Simulation summary

According to LAK + Landauer transport, H_i at the fcc Cu asymmetric Σ75 (3 -4 0)/(2 -11 10) GB (52.2° misorientation) (site ranked 2 of 151 from the most stable by a learned potential, 1.04 solute atoms per nm²) (remark: the same calculation in r2SCAN missed its lab check on pure metals' clean boundaries) has a specific resistance added to the clean boundary's of 0.029 fΩ m², a specific resistance of 0.231 fΩ m², a mean electron reflection probability of 21.2 % and a Landauer conductance per area of 0.9190 ×10¹⁵ S/m².
According to r2SCAN + Landauer transport, Ta in the Σ11 (113) symmetric grain boundary with a [1-10] tilt axis in bcc Mo (substituting for Mo, 1.01 solute atoms per nm²) (remark: this method missed its lab check on pure metals' clean boundaries; may not be converged) has a specific resistance added to the clean boundary's of -0.005 fΩ m², a specific resistance of 0.853 fΩ m², a mean electron reflection probability of 51.0 % and a Landauer conductance per area of 0.5977 ×10¹⁵ S/m².
According to LAK + Landauer transport, the Ta-doped (21-31) twin boundary in hcp Ru (substituting for Ru, 1.07 solute atoms per nm²) (remark: the same calculation in r2SCAN missed its lab check on pure metals' clean boundaries; may not be converged) has a specific resistance added to the clean boundary's of 0.037 fΩ m², a specific resistance of 0.816 fΩ m², a mean electron reflection probability of 55.4 % and a Landauer conductance per area of 0.6787 ×10¹⁵ S/m².